BSb, (110) film, about 8 Å thick, with N for the outermost Sb; DFT-PBE; electron affinity 5.38 eV
ScTiCN(112̄0) [R3m, #160], 7.8 Å film; DFT-PBE; surface energy 2.81 J/m2
SnPb2SiCGe3 [Amm2], (010) surface, 16.6 Å film; DFT-PBE; work function 4.32 eV
Ti₂Nb₂CN₃ [I4/mmm, #139], P-for-N substitution (next to 2 Nb and 4 Ti), 1 in 12; DFT (LDA); lattice constant a 4.343 Å; lattice constant c 8.698 Å; mean distance from the doped site to its 6 nearest neighbours 2.343 Å; change in volume per atom 3.300 %
SnTi₂O₆ [C2, #5]; hybrid DFT (HSE06); computed widest gap near the Fermi level 5.361 eV; computed gap between filled and empty levels 5.361 eV
WGe₂(001) [I4/mmm, #139], 12.3 Å film; DFT-PBEsol; mean distance to the nearest neighbour 2.677 Å; distance between the film's outermost nuclei 10.97 Å; shortest distance between two atoms 2.659 Å
MnRuP₂(100) [Pmn2₁, #31], 5.9 Å film; DFT-PBEsol (remark: doubtful); work function 4.80 eV
1T-SnS₂, under -1.2% of biaxial strain in the (0001) plane; PBE+D3(BJ); lattice constant a 3.623 Å; lattice constant c 5.859 Å; vs experimental value: unstrained SnS2 (P-3m1): a = 3.652, c = 5.902 Å (single crystal, vapor transport, 5% excess sulfur, X-ray diffraction)
Pb₇S₆Se(110) [C2/m, #12], 8.3 Å film; DFT (r2SCAN); ionization energy 4.86 eV
CsRb₅Au₂Ge₈ [Pmm2, #25]; MACE-MPA-0 (machine-learned potential); shear modulus (Hill average) 8.85 GPa; Young's modulus (Hill average) 22.77 GPa; highest zone-centre vibration of the computed cell 233.8 cm⁻¹; energy of mixing from Rb3AuGe4 and Cs3AuGe4 in the Pmmn structure 3.362 meV/atom; Poisson's ratio (Hill average) 0.286; longitudinal speed of sound in a polycrystal 2.531 km/s
α-Bi₂SeO₅, neutral vacancy on the O sublattice (site 5 of 6), 32-atom cell; DFT (r2SCAN); computed widest gap near the Fermi level 2.046 eV; computed gap between filled and empty levels 2.046 eV
ScAlBr₄Cl₂ [P1̄, #2]; DFT-PBE; volume 26.6 Å³/atom